Computed values

Calculations on MoCl4 on Si-terminated tetragonal MoSi2(112) with 8.1 preadsorbed Cl atoms per nm² (1.24 nm² cell) with rev-vdW-DF2 (remark: the surface itself rearranges; the layer has a lower arrangement that the search missed; may include a further rebuilding of the surface) yield an adsorbate Mo–Cl bond length of 2.24 Å.